{"formula": "ErCoSi2", "sg": "Cmcm", "xc": "r2SCAN meta-GGA", "bare conduction-electron plasma energy Ep [eV]": 4.83, "minimum principal-axis bare plasma energy ħω_p,min [eV]": 2.81, "lowest volume plasmon energy Ep [eV]": 17.66, "opaque-surface solar absorptance α_sol [%]": 46, "VLT (10 nm film) [%]": 38, "hyperbolic window width [eV]": 0.00}
{"formula": "SrCaRh2Zn", "sg": "Imm2", "xc": "r2SCAN meta-GGA", "bare conduction-electron plasma energy Ep [eV]": 3.64, "minimum principal-axis bare plasma energy ħω_p,min [eV]": 2.87, "lowest volume plasmon energy Ep [eV]": 8.92, "Q_LSP (−ε′/ε″) at 633 nm": 0.01, "opaque-surface solar absorptance α_sol [%]": 47, "VLT (10 nm film) [%]": 34}
{"formula": "Y3Pt8Au", "sg": "R3m, rhombohedral", "xc": "r2SCAN meta-GGA", "bare conduction-electron plasma energy Ep [eV]": 3.96, "opaque-surface solar absorptance α_sol [%]": 41, "VLT (10 nm film) [%]": 17, "hyperbolic window width [eV]": 0.00, "mean interband ε″ (800–2500 nm)": 38}
{"formula": "MgZn2-type CaCd2", "xc": "r2SCAN meta-GGA", "bare conduction-electron plasma energy Ep [eV]": 4.31, "minimum principal-axis bare plasma energy ħω_p,min [eV]": 4.20, "lowest volume plasmon energy Ep [eV]": 8.88, "Q_LSP (−ε′/ε″) at 633 nm": 0.79, "opaque-surface solar absorptance α_sol [%]": 28, "VLT (10 nm film) [%]": 30}
{"formula": "Ho6Mn23", "sg": "Fm-3m, cubic", "xc": "r2SCAN meta-GGA", "bare conduction-electron plasma energy Ep [eV]": 1.69, "lowest volume plasmon energy Ep [eV]": 13.76, "Q_LSP (−ε′/ε″) at 633 nm": 0.00, "opaque-surface solar absorptance α_sol [%]": 45, "VLT (10 nm film) [%]": 26, "mean interband ε″ (800–2500 nm)": 35}
{"formula": "Ba2Cu2As3", "sg": "Cmcm, orthorhombic", "xc": "r2SCAN+rVV10", "bare conduction-electron plasma energy Ep [eV]": 2.24, "minimum principal-axis bare plasma energy ħω_p,min [eV]": 0.95, "lowest volume plasmon energy Ep [eV]": 11.89, "opaque-surface solar absorptance α_sol [%]": 63, "VLT (10 nm film) [%]": 40, "hyperbolic window width [eV]": 0.00}
{"formula": "Ca3RhGa3Ge2", "sg": "P-62m, hexagonal", "xc": "r2SCAN meta-GGA", "bare conduction-electron plasma energy Ep [eV]": 3.81, "minimum principal-axis bare plasma energy ħω_p,min [eV]": 3.17, "lowest volume plasmon energy Ep [eV]": 13.78, "opaque-surface solar absorptance α_sol [%]": 48, "VLT (10 nm film) [%]": 21, "hyperbolic window width [eV]": 0.00}
{"formula": "YRh2Ge", "sg": "P63/mmc, hexagonal", "xc": "r2SCAN meta-GGA", "bare conduction-electron plasma energy Ep [eV]": 3.02, "minimum principal-axis bare plasma energy ħω_p,min [eV]": 1.70, "lowest volume plasmon energy Ep [eV]": 17.15, "Q_LSP (−ε′/ε″) at 633 nm": 0.28, "opaque-surface solar absorptance α_sol [%]": 38, "VLT (10 nm film) [%]": 23}
{"formula": "rock salt EuO", "xc": "r2SCAN meta-GGA", "bare conduction-electron plasma energy Ep [eV]": 1.28, "lowest volume plasmon energy Ep [eV]": 13.31, "opaque-surface solar absorptance α_sol [%]": 68, "VLT (10 nm film) [%]": 65, "mean interband ε″ (800–2500 nm)": 11}
{"formula": "ScRhPtCu", "sg": "Pmmm", "xc": "r2SCAN meta-GGA", "bare conduction-electron plasma energy Ep [eV]": 4.65, "minimum principal-axis bare plasma energy ħω_p,min [eV]": 3.88, "lowest volume plasmon energy Ep [eV]": 11.47, "opaque-surface solar absorptance α_sol [%]": 42, "VLT (10 nm film) [%]": 15, "hyperbolic window width [eV]": 0.00}
{"formula": "Ag5GaAl6", "sg": "C2/m, monoclinic", "xc": "r2SCAN meta-GGA", "bare conduction-electron plasma energy Ep [eV]": 6.64, "minimum principal-axis bare plasma energy ħω_p,min [eV]": 5.66, "lowest volume plasmon energy Ep [eV]": 13.23, "Q_LSP (−ε′/ε″) at 633 nm": 1.0, "opaque-surface solar absorptance α_sol [%]": 21, "VLT (10 nm film) [%]": 19}
{"formula": "SrLa2Pt9", "sg": "R-3m, rhombohedral", "xc": "r2SCAN meta-GGA", "bare conduction-electron plasma energy Ep [eV]": 3.10, "minimum principal-axis bare plasma energy ħω_p,min [eV]": 2.33, "Q_LSP (−ε′/ε″) at 633 nm": 0.19, "opaque-surface solar absorptance α_sol [%]": 40, "VLT (10 nm film) [%]": 23, "hyperbolic window width [eV]": 0.00}
{"formula": "Ir2Pt", "sg": "P-3m1", "xc": "r2SCAN meta-GGA", "bare conduction-electron plasma energy Ep [eV]": 8.42, "minimum principal-axis bare plasma energy ħω_p,min [eV]": 7.78, "Q_LSP (−ε′/ε″) at 633 nm": 0.96, "opaque-surface solar absorptance α_sol [%]": 19, "VLT (10 nm film) [%]": 12, "hyperbolic window width [eV]": 0.00}
{"formula": "Sr3Ni3Zn", "sg": "Cmcm", "xc": "r2SCAN meta-GGA", "bare conduction-electron plasma energy Ep [eV]": 2.65, "minimum principal-axis bare plasma energy ħω_p,min [eV]": 2.28, "lowest volume plasmon energy Ep [eV]": 9.39, "Q_LSP (−ε′/ε″) at 633 nm": 0.20, "opaque-surface solar absorptance α_sol [%]": 44, "VLT (10 nm film) [%]": 33}
{"formula": "ScNb2Al", "sg": "P4/mmm", "xc": "r2SCAN meta-GGA", "bare conduction-electron plasma energy Ep [eV]": 3.58, "minimum principal-axis bare plasma energy ħω_p,min [eV]": 3.51, "lowest volume plasmon energy Ep [eV]": 17.02, "Q_LSP (−ε′/ε″) at 633 nm": 0.13, "opaque-surface solar absorptance α_sol [%]": 37, "VLT (10 nm film) [%]": 20}
{"formula": "LaNi2Zn4", "sg": "P42/mnm, tetragonal", "xc": "r2SCAN meta-GGA", "bare conduction-electron plasma energy Ep [eV]": 4.41, "minimum principal-axis bare plasma energy ħω_p,min [eV]": 3.89, "lowest volume plasmon energy Ep [eV]": 12.84, "Q_LSP (−ε′/ε″) at 633 nm": 0.20, "opaque-surface solar absorptance α_sol [%]": 38, "VLT (10 nm film) [%]": 22}